Compound & Space group & Method & Result & experiment \\
\hline
triclinic CaMg$_3$Ta$_2$N$_6$ & #1 & r2SCAN & density ρ 5.533 g/cc; nearest-neighbor distance averaged over all atoms 1.995 Å; a-axis length 5.299 Å; b-axis lattice constant 6.018 Å; unit-cell edge length c 6.028 Å; mean bond length between the Ta site and its 4 nearest neighbours 1.947 Å & - \\
orthorhombic Ba$_3$La & #65 & r2SCAN & density ρ 4.126 g/cc; nearest-neighbor distance averaged over all atoms 4.016 Å; a-axis length 4.768 Å; b-axis lattice constant 6.800 Å; unit-cell edge length c 13.68 Å; mean bond length between the La site and its 8 nearest neighbours 4.061 Å & - \\
orthorhombic NbMoCuAl$_5$ & #25 & r2SCAN & density ρ 5.383 g/cc; nearest-neighbor distance averaged over all atoms 2.640 Å; a-axis length 3.684 Å; b-axis lattice constant 3.765 Å; unit-cell edge length c 8.612 Å; mean bond length between the Cu site and its 12 nearest neighbours 2.740 Å & - \\
orthorhombic Sc$_2$Ti$_2$SiGe & #74 & r2SCAN & density ρ 4.329 g/cc; nearest-neighbor distance averaged over all atoms 2.738 Å; a-axis length 5.504 Å; b-axis lattice constant 5.504 Å; unit-cell edge length c 14.50 Å; average nearest-neighbor distance around Si (CN = 9) 2.772 Å & - \\
CaLaRhCo & Amm2 & PBEsol & density ρ 6.249 g/cc; nearest-neighbor distance averaged over all atoms 2.598 Å; a-axis length 4.241 Å; b-axis lattice constant 4.263 Å; unit-cell edge length c 10.02 Å; mean bond length between the Co site and its 2 nearest neighbours 2.323 Å & - \\
rhombohedral KPbSeI & #160 & r2SCAN & density ρ 5.203 g/cc; nearest-neighbor distance averaged over all atoms 3.196 Å; a-axis length 4.510 Å; unit-cell edge length c 24.58 Å; mean bond length between the K site and its 6 nearest neighbours 3.410 Å & - \\
orthorhombic Sc$_8$In$_2$AlGa & #44 & r2SCAN & density ρ 4.324 g/cc; nearest-neighbor distance averaged over all atoms 2.911 Å; a-axis length 4.950 Å; b-axis lattice constant 12.45 Å; unit-cell edge length c 8.550 Å; average nearest-neighbor distance around Al (CN = 11) 3.113 Å & - \\
rhombohedral BaGeF$_6$ & #148 & PBEsol & density ρ 4.157 g/cc; nearest-neighbor distance averaged over all atoms 1.914 Å; mean bond length between the Ba site and its 6 nearest neighbours 2.616 Å & BaGeF6 (R-3m): density 4.56 g/cm³ \\